First-principles data

ωB97X-D3(BJ) run on transition structure for formation of SiCl3I and AlClI2 via gas-phase ligand exchange of SiCl4 with AlI3, singlet PES finished: imaginary frequency magnitude = 77 cm^-1, sum of Hirshfeld charges on the atoms of the first reactant = 0.00 e
ωB97X-D3(BJ) run on gas-phase Co(CO)2(NO) + Si2H6 → Co(SiH3)2(CO)2(NO) oxidative addition transition state, singlet PES, step 1/2 (remark: spin-contaminated) finished: imaginary frequency magnitude = 166 cm^-1, sum of Hirshfeld charges on the atoms of the first reactant = -0.05 e, magnitude of the net spin population on the first reactant's atoms = 0.03
ωB97X-D3(BJ) run on transition state of the gas-phase reaction Hf(CH3)2Cp2 + HOSiH2OSiH2OH → Hf(OSiH2OSiH2OH)(CH3)2Cp + CpH, singlet path; second reactant: a molecular model of a pair of neighbouring silanols; surface modeled: silica (remark: another of the model's groups binds in the highest saddle, which may lie too low) finished: imaginary frequency magnitude = 1104 cm^-1, bond length d_Hf–O of the additional bond between the two reacting species = 2.34 angstrom, Mayer bond order of the additional Hf–O bond between the two reactants = 0.35, bond length d_C–H of the additional bond between the two reacting species = 1.89 angstrom, Mayer bond order of the additional C–H bond between the two reactants = 0.16, sum of Hirshfeld charges on the atoms of the first reactant = -0.05 e
ωB97X-D3(BJ) run on transition state of the gas-phase ligand exchange Ru(EtCp)2 + AlCl3 → Ru(EtCp)Cl + Al(EtCp)Cl2, singlet PES, step 1/2 finished: imaginary frequency magnitude = 138 cm^-1, sum of Hirshfeld charges on the atoms of the first reactant = 0.37 e
ωB97X-D3(BJ) run on the transition state of the gas-phase addition MoO2Cl2 + SiH4 → MoO(SiH3)(OH)Cl2, singlet path finished: imaginary frequency magnitude = 1498 cm^-1, bond length d_Mo–H of the additional bond between the two reacting species = 1.85 angstrom, Mayer bond order of the additional Mo–H bond between the two reactants = 0.25, sum of Hirshfeld charges on the atoms of the first reactant = -0.12 e
ωB97X-D3(BJ) run on the transition state of the gas-phase reaction Hf(CH3O)3Cp + cyclo[CH2SiH2CH2SiH2] → Hf(CH2SiH2CH2SiH2OCH3)(CH3O)2Cp, singlet path; second reactant: a molecular model of a carbosilane ring of two Si; surface modeled: a low-k organosilicate finished: imaginary frequency magnitude = 76 cm^-1, sum of Hirshfeld charges on the atoms of the first reactant = 0.15 e
ωB97X-D3(BJ) run on transition state (TS) of NH3(g) + Si(OH)(OSiH3)3(g) → H2O(g) + Si(NH2)(OSiH3)3(g), singlet path; second reactant: a molecular model of a lone silanol; surface modeled: silica finished: imaginary frequency magnitude = 204 cm^-1, sum of Hirshfeld charges on the atoms of the first reactant = 0.40 e
ωB97X-D3(BJ) run on abstraction saddle point of the gas-phase reaction MoO2Br2 + CH3 → MoO2Br + CH3Br, doublet-state reaction finished: imaginary frequency magnitude = 543 cm^-1, bond length d_Mo–C of the additional bond between the two reacting species = 3.76 angstrom, Mayer bond order of the additional Mo–C bond between the two reactants = 0.14, sum of Hirshfeld charges on the atoms of the first reactant = -0.10 e, net spin population on the first reactant fragment = 0.41
ωB97X-D3(BJ) run on the transition state of the gas-phase reaction CH3C(O)OH + cyclo[CH2SiH2CH2SiH2] → CH3SiH2CH2SiH2OC(CH3)O, singlet path; second reactant: a molecular model of a carbosilane ring of two Si; surface modeled: a low-k organosilicate finished: imaginary frequency magnitude = 1201 cm^-1, sum of Hirshfeld charges on the atoms of the first reactant = -0.02 e
ωB97X-D3(BJ) run on protolysis transition state (TaCl5 + HN(CH3)2 → Ta(N(CH3)2)Cl4 + HCl, gas phase), singlet PES finished: imaginary frequency magnitude = 407 cm^-1, sum of Hirshfeld charges on the atoms of the first reactant = -0.07 e
ωB97X-D3(BJ) run on the transition state of the gas-phase protolysis WCl5 + CH3OH → W(CH3O)Cl4 + HCl, doublet path finished: imaginary frequency magnitude = 870 cm^-1, sum of Hirshfeld charges on the atoms of the first reactant = -0.11 e, net spin population on the first reactant fragment = 1.00
ωB97X-D3(BJ) run on the transition state of the gas-phase silylation RhCl3 + SiH4 → Rh(SiH3)Cl2 + HCl, triplet path finished: imaginary frequency magnitude = 474 cm^-1, bond length d_Rh–H of the additional bond between the two reacting species = 1.54 angstrom, Mayer bond order of the additional Rh–H bond between the two reactants = 0.62, bond length d_Cl–Si of the additional bond between the two reacting species = 2.91 angstrom, Mayer bond order of the additional Cl–Si bond between the two reactants = 0.12, sum of Hirshfeld charges on the atoms of the first reactant = -0.14 e
ωB97X-D3(BJ) run on the transition state of the gas-phase protolysis RhCl(CO)2 + HCOOH → Rh(HCOO)(CO)2 + HCl, singlet path finished: imaginary frequency magnitude = 120 cm^-1, sum of Hirshfeld charges on the atoms of the first reactant = 0.19 e
ωB97X-D3(BJ) run on the transition state of the gas-phase oxidative addition Ru(tmm)(CO)2 + NH3 → RuH(NH2)(tmm)(CO)2, singlet path; tmm: trimethylenemethane finished: imaginary frequency magnitude = 547 cm^-1, bond length d_C–H of the additional bond between the two reacting species = 1.92 angstrom, Mayer bond order of the additional C–H bond between the two reactants = 0.14, sum of Hirshfeld charges on the atoms of the first reactant = 0.18 e
ωB97X-D3(BJ) run on transition state of the gas-phase insertion Si(CH3)3(N(CH3)2) + SiH2 → CH3N(CH3)Si(CH3)2SiH2CH3, singlet PES finished: imaginary frequency magnitude = 306 cm^-1, sum of Hirshfeld charges on the atoms of the first reactant = 0.11 e
ωB97X-D3(BJ) run on transition state of the gas-phase ligand exchange Ir(acac)(CO)2 + SiH2Cl2 → IrCl(CO)2 + SiH2ClOC(CH3)(CHC(CH3)(O)), singlet path, step 2 of 2; acac: acetylacetonate finished: imaginary frequency magnitude = 137 cm^-1, sum of Hirshfeld charges on the atoms of the first reactant = 0.14 e
ωB97X-D3(BJ) run on transition state of the gas-phase abstraction Ir(MeCp)(chd) + H → Ir(cyclo[CH2CHCHCHCHCH])(MeCp) + H2, doublet path; chd: 1,3-cyclohexadiene finished: imaginary frequency magnitude = 1246 cm^-1, sum of Hirshfeld charges on the atoms of the first reactant = 0.05 e, net spin population on the first reactant fragment = 0.55
ωB97X-D3(BJ) run on transition state of the gas-phase ligand exchange SiH(N(CH3)2)3 + AlH3 → SiH2(N(CH3)2)2 + AlH2(N(CH3)2), singlet PES finished: imaginary frequency magnitude = 183 cm^-1, bond length d_N–Al of the additional bond between the two reacting species = 2.43 angstrom, Mayer bond order of the additional N–Al bond between the two reactants = 0.21, bond length d_Si–Al of the additional bond between the two reacting species = 2.56 angstrom, Mayer bond order of the additional Si–Al bond between the two reactants = 0.18, sum of Hirshfeld charges on the atoms of the first reactant = 0.14 e
ωB97X-D3(BJ) run on the transition state of the gas-phase reaction HCl + SiH(OSiH3)3 → H2 + SiCl(OSiH3)3, singlet path; second reactant: a molecular model of a hydride; surface modeled: silica finished: imaginary frequency magnitude = 589 cm^-1, bond length d_H–Si of the additional bond between the two reacting species = 1.81 angstrom, Mayer bond order of the additional H–Si bond between the two reactants = 0.23, sum of Hirshfeld charges on the atoms of the first reactant = -0.16 e
ωB97X-D3(BJ) run on the transition state of the gas-phase ligand exchange SiCl4 + Al(N(CH3)2)3 → SiCl3N(CH3)2 + Al(N(CH3)2)2Cl, singlet path finished: imaginary frequency magnitude = 108 cm^-1, sum of Hirshfeld charges on the atoms of the first reactant = 0.16 e
ωB97X-D3(BJ) run on transition state of the gas-phase protolysis Ni(CH2CHCH2)Cp + HCOOH → Ni(HCOO)Cp + CH3CHCH2, singlet PES (remark: spin-contaminated) finished: imaginary frequency magnitude = 1195 cm^-1, sum of Hirshfeld charges on the atoms of the first reactant = 0.04 e, magnitude of the net spin population on the first reactant's atoms = 0.03
ωB97X-D3(BJ) run on transition structure for formation of SnHCl3 and SiHCl3 via gas-phase ligand exchange of SnCl4 with SiH2Cl2, singlet PES finished: imaginary frequency magnitude = 120 cm^-1, bond length d_Sn–Si of the additional bond between the two reacting species = 3.16 angstrom, Mayer bond order of the additional Sn–Si bond between the two reactants = 0.15, sum of Hirshfeld charges on the atoms of the first reactant = 0.05 e
ωB97X-D3(BJ) run on transition state of the gas-phase ligand exchange SiCl(CH3)3 + SiH3N(CH3)2 → Si(CH3)3(N(CH3)2) + SiH3Cl, singlet PES finished: imaginary frequency magnitude = 131 cm^-1, sum of Hirshfeld charges on the atoms of the first reactant = -0.15 e
ωB97X-D3(BJ) run on gas-phase RhCl(PF3) + SiH2Cl2 → RhH(SiHCl2)Cl(PF3) oxidative addition transition state, step 2 of 2 on the triplet surface finished: imaginary frequency magnitude = 336 cm^-1, sum of Hirshfeld charges on the atoms of the first reactant = 0.09 e, net spin population on the first reactant fragment = 1.61